{"formula": "Zn3CdHgSeTe4", "sg": "Pm", "xc": "r²SCAN", "shortest distance from Hg to its first shell of neighbours [Å]": 2.783, "longest distance from Hg to its first shell of neighbours [Å]": 2.810}
{"formula": "HgGaSe2", "sg": "I4/mcm, tetragonal", "case": "at 4 gigapascals", "xc": "r²SCAN", "remark": "doubtful", "shortest distance from Hg to its first shell of neighbours [Å]": 3.057}
{"formula": "Pb2HgO2Cl2", "sg": "C2/m, monoclinic", "case": "(010) biaxial strain, ε∥ = +2.4%, ε⊥ = 0", "xc": "r²SCAN+rVV10", "remark": "doubtful: two programs disagree under rev-vdW-DF2", "shortest distance from Hg to its first shell of neighbours [Å]": 2.070, "longest distance from Hg to its first shell of neighbours [Å]": 2.070}
{"formula": "HgCN2", "sg": "P2_1/c, monoclinic", "xc": "r²SCAN+rVV10", "shortest distance from Hg to its first shell of neighbours [Å]": 2.106, "longest distance from Hg to its first shell of neighbours [Å]": 2.114}
{"formula": "C2H6Hg2O6S2", "sg": "C2/c, monoclinic", "case": "at 6 gigapascals", "xc": "r²SCAN+D3(BJ)", "remark": "doubtful", "shortest distance from Hg to its first shell of neighbours [Å]": 2.294, "longest distance from Hg to its first shell of neighbours [Å]": 2.294}